First-principles data

With r2SCAN with HSE06 band edges, we obtain for a S-site vacancy in ScCuSrSe$_{2}$S in Cmcm, No. 63 (growth conditions giving the lowest defect formation energy) (remark: further charges may be stable) an energy of defect formation with the Fermi level at the gap centre of 2.36 eV.

With r2SCAN with HSE06 band edges, we obtain for O replacing F in MgBaAsF in P4/nmm, No. 129 (growth conditions giving the lowest defect formation energy) an energy of defect formation with the Fermi level at the gap centre of 1.41 eV.

Calculations on antisite P on the Al sublattice in ordered Ga$_{0.75}$Al$_{0.25}$P in I-42m, No. 121 (growth conditions giving the lowest defect formation energy) with r2SCAN with HSE06 band edges yield an energy of defect formation with the Fermi level at the gap centre of 1.82 eV.

With r2SCAN+rVV10 with HSE06 band edges, we obtain for O replacing As in ordered GaSb$_{0.25}$As$_{0.75}$ in P-43m, No. 215 (growth conditions giving the lowest defect formation energy) an energy of defect formation with the Fermi level at the gap centre of 2.13 eV.

With r2SCAN with HSE06 band edges, we obtain for Ti on Ta's site in Ba2YTaO6 in Fm-3m (in the growth that favours it most) (remark: The perfect crystal gains by a distortion that a defect or a carrier set off in another calculation, so it is probably unstable at 0 K, and these numbers are for the undistorted form) an energy of defect formation with the Fermi level at the gap centre of -0.50 eV.

With r2SCAN with HSE06 band edges, we obtain for interstitial H in SrCa4P8 in C2/m (in the growth that favours it most) (remark: further charges may be stable) an energy of defect formation with the Fermi level at the gap centre of 1.12 eV.

Calculations on N replacing S in kesterite-type copper zinc germanium sulfide (growth conditions giving the lowest defect formation energy) with r2SCAN with HSE06 band edges yield an energy of defect formation with the Fermi level at the gap centre of 2.10 eV.

Calculations on O replacing As in Al$_{2}$Sr$_{3}$As$_{4}$ in C2/c, No. 15 (8f site at (0.16, 0.08, 0.57), most favorable growth conditions for the defect) with r2SCAN+rVV10 with HSE06 band edges (remark: further charges may be stable) yield an energy of defect formation with the Fermi level at the gap centre of 1.66 eV.